Formula; Symmetry; Functional; Longitudinal acoustic velocity (polycrystalline average) [km/s]; Shear sound speed (polycrystalline) [km/s]; Debye temperature Θ_D from the average sound velocity [K]
intermetallic Mn2FeNi; P4/mmm; GGA-PBEsol; 6.025; 3.161; 470.0